rev-vdW-DF2//r²SCAN+rVV10 predicts that the reaction Sn(NMe3)* + 4 F* → Sn vacancy + SnF4(NMe3)(g) at a top Sn atom (originally bonded to 6 F) on SnF4(001) (periodic surface cell, 1.65 nm² in area) (remark: not checked against measurements) has a desorption energy of the etch product of 3.80 eV.
r²SCAN+rVV10 gives the band of the Ga-O stretch of O bonded to Ga and Mo (mixed with the Mo-O stretch of O bonded to Ga and Mo; the higher in wavenumber of 2 such; one mode per cell) at the reacting site after the step O-H* + O-MoO2Cl* → (O)2MoO2* + HCl (earlier: MoO2Cl2 binds at O-H and loses Cl as HCl) on OH-terminated amorphous InGaZnO4 (6.9 OH nm⁻²) (computational cell 1.2 nm² in area) (remark: not checked against measurements; one small patch, and a learned potential made the glass; the product may have lower forms) an infrared intensity (per cell, field normal to the surface) of 2.5 km/mol.
rev-vdW-DF2//r²SCAN+rVV10 gives SiH3Cl adsorbed on bare monoclinic ZrO2(-111) (coverage 0.75 per nm², reacted: split into SiH3 (on O) and Cl (on Zr), 1 Si-Cl bond opened) (remark: not checked against measurements; other products may be lower) a reactive adsorption energy from the gas (negative if exothermic) of -2.00 eV.
PBE0-D3(BJ)//ωB97X-D3(BJ) predicts that the encounter complex of Ga(CH3)3 and CH3C(O)OH in the gas-phase protolysis yielding Ga(CH3C(O)O)(CH3)2 and CH4 (singlet state) (remark: not checked against measurements) has an enthalpy at 298 K relative to the separated reactants of -55.1 kJ/mol.
optB88-vdW//rev-vdW-DF2 gives SiH4 adsorbed on Si-terminated CoSi2(111) precovered with 3.4 (EtCp) per nm² (1.49 nm² cell) (remark: the same calculation in rev-vdW-DF2 missed its lab check on clean surfaces; the layer has a lower arrangement that the search missed; the clean surface's cell may differ in width) a change in adsorption energy from the clean surface (positive if weaker) of -0.08 eV.
r²SCAN+rVV10 predicts that a Xe atom (no bond to the surface) of reacted XeF2 (split into Xe (with no bond to the surface), CH3F (with CH3 from the slab, with no bond to the surface) and F (on Si)) on Si(111), with one CH3 on each top Si atom (coverage 0.87 per nm²) (remark: other products may be lower) has a height above the adsorbate-free surface's top heavy atom of 3.0 Å.
HSE06-D3(BJ)//r²SCAN+rVV10 predicts that the reaction Si(hfac)* + Hhfac(g) → Si(hfac)2* + H* (on O) at a top Si atom (originally bonded to 4 O) on amorphous SiO2 with 1.4 free OH per nm² (periodic surface cell, 1.45 nm² in area) (remark: not checked against measurements; a state may be metastable; another Si also takes a fifth neighbour, which the equation doesn't show; crowded by its periodic images; one patch of a glass that a learned potential made; the site is in a strained three-membered ring; the surface is metastable, as it has a lower form) has a reaction energy of the ligand's uptake of -0.79 eV.
PBEsol ΔSCF on r²SCAN+rVV10 geometries gives a C atom (bonded to 3 H and C; one of 6 alike) of intact adsorbed SiH2(NHtBu)2 on bare, unpassivated (-111) surface of the monoclinic polymorph of HfO2 (adsorbed at a surface density of 0.76 × 10¹⁴ per cm²) (remark: its lab check passed, but had no case like this; at best metastable, as a reacted form is lower) a core-level C 1s binding energy (from the vacuum level of the adsorbate-free surface, calibrated to one measured line) of 289.94 eV.